formula; symmetry; functional; effective e_33 along the optimum direction [C/m²]; highest longitudinal piezoelectric charge constant d [pC/N]; maximum shear piezoelectric charge constant [pC/N]; abs(d_h) [pC/N]; piezoelectric voltage constant g_33 maximized over crystal orientation [mV m/N]; maximum k_t² [%]
triclinic Y4Zr3O12; No. 1; r2SCAN meta-GGA; 0.91; 5.5; 7.9; 3.0; 26.6; 1.6
rhombohedral ScAsO3; No. 160; r2SCAN meta-GGA; 0.98; 13.4; 27.6; 4.3; 138; 7.4